Simulation summary

Mn₄Si₂Y [Cmmm], (110) face, 14.7 Å thick film; SevenNet-l3i5 (machine-learned potential); surface energy: 1.94 J/m²
Ga₂SeTe₂ [Cc]; PET-MAD-S 1.6 (machine-learned potential) (remark: without LO-TO splitting); highest zone-center phonon frequency: 267 cm⁻¹
wolframite-type nickel molybdate, (001) face, 9.7 Å thick film; PBEsol (remark: not the ground state); mean distance to the nearest neighbour: 1.834 Å; distance between the film's outermost nuclei: 9.094 Å; shortest distance between two atoms: 1.757 Å
cadmium selenide [Pmmn]; PBEsol; formation energy: -0.49 eV per atom [experiment: CdSe (α, P63mc): formation enthalpy -147.7 kJ/mol (298.15 K, second-law evaluation, Knudsen effusion vapour pressure)]
β-Cl₃CrRb [C2/m], (100) face, 12.0 Å thick film; r²SCAN (remark: not the ground state); ionization potential: 3.79 eV
In3Ga3As5Sb [Pmm2], Zn substituting for In (next to 4 As), 1 in 6; HSE06 (remark: doubtful); substitution energy: 0.66 eV
Br₄CdMn [R3̄m], Fe_Mn center, 1 out of 4; HSE06; theoretical gap between filled and empty levels: 2.168 eV; net spin moment of the cell: 19 μB; largest spin moment on one atom: 4.573 μB
Bi₂GaIn [I4̄2d], (110) face, 4.6 Å thick film; r²SCAN; ionization potential: 4.57 eV